DFT results

LAK on r2SCAN geometries gives an O atom (bonded to 3 Ga; 2.68 Å from the defect) at interstitial H (charge -1; as H on metal; nearest metals Ga at 1.6 Å, In at 2.3 Å, Zn at 2.7 Å, Ga at 3.0 Å and Ga at 3.0 Å) in low-density amorphous InGaZnO4 (4.75 g/cm³) (remark: such values missed their lab check; a learned potential made the glass; usually not the lowest form at this charge; includes a lasting rearrangement of the glass) an oxygen-17 quadrupolar coupling C_Q of 2.77 MHz.